Computed values

glassy InGaZnO4, Ga atom (bonded to 4 O; 2.56 Å from the defect) at interstitial H (charge -1; as H on metal; nearest metals Zn at 1.6 Å, Zn at 1.8 Å, Ga at 2.6 Å, Zn at 2.7 Å and In at 3.2 Å)
functional: r2SCAN
remark: not checked against measurements; a learned potential made the glass; usually not the lowest form at this charge; without the cell's charged background, about 0.2 eV higher per unit of positive charge; with the core hole its sign may differ
initial-state contribution to the Ga 1s binding energy shift from the average over Ga atoms in the defect-free film: -0.15 eV
initial-state Ga 1s core-level shift (CLS) from the same atom's binding energy in the pristine structure: -0.05 eV

amorphous Ga2O3, Ga atom (bonded to 5 O; 3.86 Å from the defect) at interstitial H (charge +1; as a hydroxyl; nearest metals Ga at 2.3 Å, Ga at 2.4 Å, Ga at 2.4 Å, Ga at 2.8 Å and Ga at 3.0 Å)
functional: r2SCAN
remark: not checked against measurements; a learned potential made the glass; without the cell's charged background, about 0.2 eV higher per unit of positive charge; with the core hole its sign may differ
initial-state contribution to the Ga 1s binding energy shift from the average over Ga atoms in the defect-free film: 0.28 eV
initial-state Ga 1s core-level shift (CLS) from the same atom's binding energy in the pristine structure: 0.08 eV